{"formula": "Ta₅C₄", "sg": "C2/m, No. 12", "xc": "r2SCAN meta-GGA", "E_f [eV per atom]": -0.69}
{"formula": "In2S3", "sg": "R-3c", "xc": "r2SCAN+rVV10", "E_f [eV per atom]": -0.77, "experiment": "In2S3 (I41/amd): formation enthalpy -85 kcal/mol, or -0.737 eV/atom (298 K)"}
{"formula": "Sc4PdPt2", "sg": "R-3m", "xc": "r2SCAN meta-GGA", "E_f [eV per atom]": -1.09}
{"formula": "CuPtPS₂", "sg": "Cmc2₁, No. 36", "xc": "r2SCAN meta-GGA", "E_f [eV per atom]": -0.55}